The (11-20) surface of Hf2CSe (R3m) (10.1 Å film) was studied in PBEsol, where its density of electronic states g(E) within roughly 0.2 eV on either side of the Fermi level equals 0.424 states/eV per atom. Pd2NiTe6 (C2/m, monoclinic) was studied in r2SCAN, where its density of electronic states g(E) within roughly 0.2 eV on either side of the Fermi level equals 0.440 states/eV per atom. Within r2SCAN, the (100) surface of CeRuSi3 (I4mm) (6.2 Å film) is found to have a density of electronic states g(E) within roughly 0.2 eV on either side of the Fermi level of 1.232 states/eV per atom. HfPt3Pd4 (Immm, orthorhombic) was studied in r²SCAN+SOC, where its density of electronic states g(E) within roughly 0.2 eV on either side of the Fermi level equals 0.807 states/eV per atom. Within r2SCAN, the (100) face of SrNiGe2 (Cmmm, orthorhombic) (8.3 Å thick film) is found to have a density of electronic states g(E) within roughly 0.2 eV on either side of the Fermi level of 0.557 states/eV per atom. ScWO4 (Cmmm, orthorhombic) was studied in MS-PBEl, where its density of electronic states g(E) within roughly 0.2 eV on either side of the Fermi level equals 0.311 states/eV per atom. The (001) face of BaIrIn2 (Cmcm, orthorhombic) (16.1 Å thick film) was studied in r²SCAN+SOC, where its density of electronic states g(E) within roughly 0.2 eV on either side of the Fermi level equals 0.499 states/eV per atom. Within r²SCAN+D3(BJ), Ca2Zn2SiGe (P-6m2) is found to have a density of electronic states g(E) within roughly 0.2 eV on either side of the Fermi level of 0.192 states/eV per atom. The (11-20) surface of Co5Cu (P-6m2) (6.2 Å film) was studied in PBEsol, where its density of electronic states g(E) within roughly 0.2 eV on either side of the Fermi level equals 0.953 states/eV per atom, its near-EF spin polarization equals -70.78 % and its maximum spin magnetic moment on a single atom equals 1.926 μ_B. Within SCAN+rVV10, a (100) film of Ta4Cr (slab thickness ca. 7 Å, Miller indices {210} referred to the underlying cubic lattice) is found to have a density of electronic states g(E) within roughly 0.2 eV on either side of the Fermi level of 1.087 states/eV per atom. Within HSE06, Nb4Mn5Al (P4/mmm, tetragonal) is found to have a density of electronic states g(E) within roughly 0.2 eV on either side of the Fermi level of 0.309 states/eV per atom, a near-EF spin polarization of -16.31 % and a maximum spin magnetic moment on a single atom of 3.428 μ_B. Mg3Sc4Ru (P4/mmm) was studied in r²SCAN+SOC, where its density of electronic states g(E) within roughly 0.2 eV on either side of the Fermi level equals 0.599 states/eV per atom.